Calculated properties

| Compound | Space group | System | Functional | Remark | Result |
|---|---|---|---|---|---|
| Ca₂HfS₄ | I4/mmm | - | optPBE-vdW | - | mean electron mass 0.27 m_e |
| CdGaAlSSe₃ | P1 | -1% (001) biaxial strain | r2SCAN+D3(BJ) | - | theoretical smallest direct gap 2.533 eV |
| Sr₄ZnS₅ | I4/mmm | - | SevenNet-l3i5+D3(BJ) (machine-learned potential) | without LO-TO splitting | top optical phonon 373 cm-1 |
| RbAgCaH₄ | I4mm | at the lattice parameters of RbKCaH₄ | DFT (PBEsol) | - | theoretical smallest direct gap 1.958 eV |